{"formula": "[In(NH3)3(H2O)3]3+ cation in aqueous media", "case": "octahedral, spin multiplicity 1", "xc": "B3LYP-D4/C-PCM with no outer waters", "highest harmonic wavenumber [cm-1]": 3803}
{"formula": "adsorbate-free CoSi2(111) cut to expose an intact Si-Co-Si sandwich layer", "case": "N atom (bonded to 2 C and Zr, and to Si of the surface; one of 3 alike) of intact adsorbed ZrCp(NMe2)3, coverage 0.91 × 10¹⁴ cm⁻²", "xc": "r2SCAN ΔSCF on r2SCAN+rVV10 geometries", "remark": "its lab check passed, but had no case like this", "core-level N 1s binding energy (from the Fermi level, calibrated to one measured line) [eV]": 398.97}
{"formula": "F–Si bond scission of SiF* to F* + Si* over Ru(0001)", "xc": "harmonic transition-state theory on r2SCAN+rVV10//rev-vdW-DF2", "remark": "the same calculation in rev-vdW-DF2 missed its lab check on barriers", "log10 of the forward rate constant in s⁻¹ (200 °C)": -6.0, "log10 of the forward rate constant in s⁻¹ (300 °C)": -2.7, "log10 of the forward rate constant in s⁻¹ (400 °C)": -0.3, "log10 of the backward rate constant in s⁻¹ (300 °C, per site at unit coverages)": 8.0}
{"formula": "bond scission in adsorbed AlH2(N(CH3)3) yielding the adsorbates AlH2 and N(CH3)3 on the Rh(111) facet", "xc": "RPBE//rev-vdW-DF2", "activation barrier from the adsorbed reactant [eV]": 1.04}
{"formula": "m-ZrO2(-111), initially bare, θ(HF) = 3.0 nm⁻²", "case": "reaction HF(g) → HF(surface, split or whole), surface unit cell of 1.33 nm²", "xc": "HSE06//r2SCAN+rVV10", "remark": "not checked against measurements; a rebuilt layer, which a real surface needn't reach", "mean reaction energy (from zero up to this coverage) [eV]": -1.70, "mean reaction energy (from 1.5 per nm² up to this coverage) [eV]": -1.64}
{"formula": "the reaction Mo(NH2)* → Mo* + NH2* on Mo/N-terminated β-Mo2N(001)", "xc": "r2SCAN+rVV10//rev-vdW-DF2", "remark": "this method puts whole depositions too far uphill", "reaction energy (each species adsorbed separately) [eV]": 0.65}
{"formula": "amorphous gallium zinc oxide with an atomic Ga:Zn ratio of 5:1", "case": "Zn atom (neighbours O at 1.99, 2.03, 2.21 and 2.42 Å; H at 1.82 Å; nearest metal Ga at 3.00 Å; 1.82 Å from the defect) at an O vacancy holding one H (charge 0; as H on metal; the missing O was bonded to 2 Ga and 1 Zn; nearest metals Ga at 1.9 Å, Ga at 2.0 Å, Zn at 2.3 Å, Ga at 3.2 Å and Ga at 3.3 Å)", "xc": "LAK on r2SCAN geometries", "remark": "not checked against measurements; a learned potential made the glass; it may ionize in a larger cell; the isotropic part lacks core polarization; this form is never the stable one in HSE06", "isotropic ⁶⁷Zn hyperfine coupling [MHz]": 23.8, "principal ⁶⁷Zn hyperfine value (smallest in size) [MHz]": 21.9, "principal ⁶⁷Zn hyperfine value (middle in size) [MHz]": 22.7, "principal ⁶⁷Zn hyperfine value (largest in size) [MHz]": 26.8}
{"formula": "gas-phase EI fragmentation pathway SnCl2(AsH3) + e⁻ → SnCl(AsH3) + Cl⁺ + 2e⁻", "xc": "B2GP-PLYP-D3(BJ)//ωB97X-D3(BJ)", "remark": "not checked against measurements", "thermochemical threshold energy at 0 K [eV]": 16.84}
{"formula": "amorphous indium gallium oxide with an atomic In:Ga ratio of 1:5", "case": "H atom (of a hydroxyl; nearest O at 0.978 and 1.73 Å; its O has Ga at 1.94 Å (which has 5 O), Ga at 2.16 Å (5 O)) at interstitial H (charge -1; as a hydroxyl; nearest metals Ga at 2.6 Å, Ga at 2.6 Å, Ga at 2.7 Å, Ga at 2.8 Å and Ga at 2.8 Å)", "xc": "HSE06 on r2SCAN geometries", "remark": "such values missed their lab check, which had only other elements; a learned potential made the glass; metals trap two of the electrons, and in HSE06 such forms are almost never as stable as charge +1; includes a lasting rearrangement of the glass", "quadrupole coupling C_Q of ²H [MHz]": 0.246, "field-gradient asymmetry η": 0.02}
{"formula": "Ag", "sg": "Fm-3m, no. 225", "case": "step running along the [001] direction on the (110) facet, non-reconstructed (650) vicinal slab, 1 ML step height, 15.8 Å terrace width", "xc": "GGA-PBEsol", "remark": "rough, as it depends on the slab's thickness; such dipoles came out smaller than the few measured ones", "step dipole moment per period (positive if it lowers the work function) [D]": 0.057}
{"formula": "electron-induced heterolytic dissociation P(CF3)3 → P(CF3)2⁻ + CF3⁺ in the gas phase", "xc": "B2GP-PLYP-D3(BJ)//ωB97X-D3(BJ)", "remark": "not checked against measurements", "thermochemical threshold energy at 0 K [eV]": 9.15}
{"formula": "amorphous SiO2 with 4.1 OH per nm²", "case": "C atom (in C5H15N2Si; bonded to 3 H and Si) of the adsorbed product of the step O-H* + SiMe2(NMe2)2 → O-SiMe(NMe2)2* + CH4, coverage 0.69 per nm²", "xc": "HSE06 ΔSCF on r2SCAN+rVV10 geometries", "remark": "not checked against measurements; one small patch, and a learned potential made the glass; the surface is metastable, as it has a lower form; the product may have lower forms", "core-level C 1s binding-energy shift (relative to C bonded to 3 H and Si in gaseous SiMe2(NMe2)2) [eV]": 0.46}
{"formula": "gaseous PtF6⁺", "case": "quartet, cation of: platinum hexafluoride", "xc": "ωB97X-D3(BJ)", "zero-point energy [eV]": 0.417, "lowest harmonic wavenumber [cm-1]": 165, "highest harmonic wavenumber [cm-1]": 782}
{"formula": "Ce-substituted Pca2₁ HfO2, 37.5% of cation sites", "case": "zero external stress, one Hf20Ce12O64 SQS supercell, one domain, index 1 for the long axis and 3 for the polar axis, pointing along P relative to fluorite", "xc": "r2SCAN+rVV10", "remark": "not checked against measurements; the polar phase is strongly distorted", "elastic constant C44 [GPa]": 69, "elastic constant C55 [GPa]": 56, "elastic constant C66 [GPa]": 82}
{"formula": "YF3(010) slab", "case": "reaction Y* + 3 F* + HCl(g) → Y vacancy + YF2Cl(g) + HF(g) at a top Y atom (originally bonded to 8 F), surface unit cell of 1.66 nm²", "xc": "rev-vdW-DF2//r2SCAN+rVV10", "remark": "r2SCAN+rVV10 missed its lab check on which materials etch", "overall reaction energy per atom removed [eV]": 5.67}
{"formula": "zinc-blende BN", "case": "B interstitial, charge +1, atom: B with 1 B at 1.43 Å and 2 N at 1.43 Å, part of the defect", "xc": "r2SCAN ΔSCF", "remark": "such values missed their lab check, which had only other elements", "core-level B 1s binding-energy shift (relative to the perfect crystal) [eV]": -0.81, "initial-state part of the B 1s shift (relative to the perfect crystal) [eV]": -0.82, "final-state (screening) part of the B 1s shift (relative to the perfect crystal) [eV]": 0.01}
{"formula": "am-In2O3", "case": "O atom (neighbours In at 2.10 Å (which has 5 O), In at 2.21 Å (6 O), In at 2.21 Å (6 O); 2.48 Å from the defect) at an O vacancy (charge +2; the missing O was bonded to 3 In; nearest metals In at 2.5 Å, In at 2.7 Å, In at 2.8 Å, In at 2.9 Å and In at 3.6 Å)", "xc": "r2SCAN with half a core hole", "remark": "such values missed their lab check; a learned potential made the glass", "shift of the onset of the O K-edge absorption (relative to the same atom without the defect) [eV]": -0.51, "shift of the centroid of the O K-edge absorption (relative to the same atom without the defect) [eV]": -0.30}
{"formula": "heavily antimony-doped silicon (Fd-3m, 3.12% of sites substituted, 1.5×10²¹ cm⁻³)", "case": "periodic dopants in the neutral charge state, lattice vectors of the r2SCAN-relaxed undoped host, spin-orbit effects omitted", "xc": "HSE06 on r2SCAN geometries", "remark": "this method missed its lab check", "Fermi level above the valence band edge [eV]": 1.440, "optical effective mass of the electrons [m_e]": 0.352, "unscreened plasma energy [eV]": 2.46}
{"formula": "reaction Ni(tmeda)* → Ni* + tmeda* on Ni-terminated δ-Ni2Si(100) (axes b < a < c)", "case": "tmeda: tetramethylethylenediamine", "xc": "rev-vdW-DF2", "Ni-N distance in the transition state (breaking bond) [Å]": 3.72, "magnitude of the transition state's imaginary frequency (rigid slab) [cm-1]": 65, "net Bader charge on the adsorbate in the transition state [e]": -0.06, "zero-point correction to the forward barrier [eV]": -0.07}
{"formula": "Ni3Si", "sg": "Pm-3m, no. 221", "case": "one O atom captured by the Si monovacancy", "xc": "r²SCAN", "remark": "not checked against measurements", "log10 of the vacancies per host atom needed to trap half of the O (100 °C)": -20.7, "log10 of the vacancies per host atom needed to trap half of the O (400 °C)": -12.0, "log10 of the vacancies per host atom needed to trap half of the O (800 °C)": -7.9}
{"formula": "F_O defect in a-In-Ga-Zn-O with a cation ratio of In:Ga:Zn = 1:1:2", "case": "charge -1, as a fluoride ion, with two electrons trapped near it, with F bonded to Zn at 2.02 Å, In at 2.20 Å, In at 2.48 Å", "xc": "r²SCAN", "remark": "a learned potential made the glass; in a larger cell the conduction band may take its electrons", "highest harmonic wavenumber of the defect's atoms, with the host held [cm-1]": 350, "Bader charge of that F [e]": -0.82}
{"formula": "the gas-phase silylation Si(CH3)3(N(CH3)2) + Si2H6 → CH3Si(CH3)2SiH3 + SiH3N(CH3)2", "xc": "PW6B95-D3(BJ)//ωB97X-D3(BJ)", "remark": "not checked against measurements", "reaction enthalpy at 298 K [kJ/mol]": 13.7}
{"formula": "gaseous CH2=CF⁻", "case": "singlet, anion of: 1-fluorovinyl radical", "xc": "ωB97X-D3(BJ)", "C-F bond length [Å]": 1.453, "C-C distance [Å]": 1.349, "shortest C-H bond length [Å]": 1.088, "longest C-H bond length [Å]": 1.096}
{"formula": "gaseous AlMe(OSiH3)", "case": "name: methyl(siloxo)aluminium", "xc": "PBE0-D3(BJ)//ωB97X-D3(BJ)", "remark": "not checked against measurements", "vertical ionization energy [eV]": 7.54, "adiabatic ionization energy [eV]": 6.63, "vertical electron affinity [eV]": 0.85, "adiabatic electron affinity [eV]": 1.15, "anion vertical detachment energy [eV]": 1.52}
{"formula": "gas-phase dissociative ionization e⁻ + Hmmp → CH3OCH2C(CH3)OH⁺ + CH3 + 2 e⁻", "case": "parent molecule: 1-methoxy-2-methyl-2-propanol", "xc": "PBE0-D3(BJ)//ωB97X-D3(BJ)", "thermochemical threshold energy at 0 K [eV]": 9.39}
{"formula": "aqueous-phase conversion of [Hf(OH)3(H2O)4]⁺ to [Hf(OH)4(H2O)2] with release of H2O and H⁺", "xc": "r2SCAN-D4/SMD//B3LYP-D4 with 12 explicit outer waters", "remark": "the same calculation in ωB97M-V/SMD missed its lab check; the method's mean absolute error on like measurements is 2.6 log units", "pKa at 25 °C": 4.5}
{"formula": "an O vacancy with added H near the interface of amorphous SiO2 on amorphous InGaZnO4 (model 2)", "case": "0.4 Å into the amorphous SiO2 from interface 1", "xc": "HISS", "remark": "one site in one model; one charge is only metastable; includes a wider rearrangement of the stack; the same calculation in HSE06 missed its lab check", "transition level above valence band of amorphous InGaZnO4 (+1/0) [eV]": 5.10, "transition level above valence band of amorphous InGaZnO4 (+1/-1) [eV]": 4.18}
{"formula": "polar orthorhombic (Pca21) HfO2 with Al on 3.12% of the cation sites and Nb on 3.12% of the cation sites", "case": "stress-free, one quasi-random Hf30AlNbO64 cell, uniform polarization reversal through the tetragonal structure", "xc": "GGA-PBEsol", "remark": "the same calculation in r2SCAN+rVV10 missed its lab check; the tetragonal structure is distorted; real films switch at far lower fields", "intrinsic coercive field from the path's steepest slope (forward) [MV/cm]": 16.2, "intrinsic coercive field from the path's steepest slope (backward) [MV/cm]": 16.1}
{"formula": "gas-phase reaction Co(EtCp)2 → Co(EtCp)(CH3) + cyclo[C(CH2)CHCHCHCH]", "xc": "PBE0-D3(BJ)", "remark": "the same calculation in ωB97M-V missed its lab check on main-group barriers; the saddle lies below the separated products; a ground state's spin is unsure; a bond opens before this saddle, over an unknown barrier; the products need a change of spin", "activation enthalpy at 298 K (one step) [kJ/mol]": 252.0, "activation entropy at 298 K and 1 bar (one step) [J/(mol K)]": 9}
{"formula": "amorphous In-Ga-Zn-O (In:Ga:Zn = 2:2:1)", "case": "Ga atom (bonded to 4 O at 1.82 to 1.88 Å) (the lower in coupling of 2 such), defect-free, melt-quenched sample 8", "xc": "HSE06 on r2SCAN geometries", "remark": "such values missed their lab check; a learned potential made the glass", "quadrupole coupling C_Q of ⁷¹Ga [MHz]": 14.7}
{"formula": "interstitial Cu atom in a-SiOₓ (x = 1.5)", "case": "charge: +1, configurational average over supercells", "xc": "r²SCAN", "remark": "not checked against measurements; the glass is a bond-switching model", "barrier to migrate 10 Å from its lowest site [eV]": 0.82}
{"formula": "amorphous InGaZnO4 (cooled at 270 K/ps)", "case": "O atom (bonded to 1 In, 1 Ga and 1 Zn; 2.57 Å from the defect) at an O vacancy holding one H (charge -1; as H on metal; the missing O was bonded to 2 In, 1 Ga and 1 Zn; nearest metals Ga at 1.8 Å, Zn at 1.9 Å, In at 2.3 Å, In at 3.5 Å and In at 3.6 Å)", "xc": "LAK on r2SCAN geometries", "remark": "such values missed their lab check; a learned potential made the glass; metals trap two of the electrons, and in HSE06 such forms are almost never as stable as charge +1; includes a lasting rearrangement of the glass", "quadrupole coupling C_Q of ¹⁷O [MHz]": 4.70}